DFT-PBE gives Li2ZrN2 (lithium zirconium nitride) (P-3m1, #164) a bulk modulus of 132 GPa.
DFT-PBE gives thortveitite-type cadmium pyrovanadate a bulk modulus of 82 GPa.
DFT-PBEsol gives ScInAlN3 (P-3m1, #164) (P-3m1-ordered, unlike-pair fraction 17%) a bulk modulus of 213 GPa.
DFT (LDA) predicts that Li8SnO6 (octalithium stannate) (P63cm, #185) has a bulk modulus of 82 GPa.
PET-OMat-S (machine-learned potential) predicts that Ba3CaMn4O12 (P-3m1, #164) (remark: not the ground state) has a bulk modulus of 111 GPa.
SevenNet-l3i5 (machine-learned potential) predicts that BaSrNb2O6 (Fm-3m, #225) has a bulk modulus of 169 GPa.
MACE-MPA-0 (machine-learned potential) gives face-centered cubic hafnium metal a bulk modulus of 110 GPa. As measured, Hf (hcp, P63/mmc) has a bulk modulus of 109 GPa.
PET-MAD-S 1.6 (machine-learned potential) predicts that fluorite titanium(IV) oxide (Fm-3m, #225) has a bulk modulus of 272 GPa. In experiments on TiO2 (tetragonal), the bulk modulus is 210.6 GPa (single crystal, 293 K, Reuss value from single-crystal elastic constants).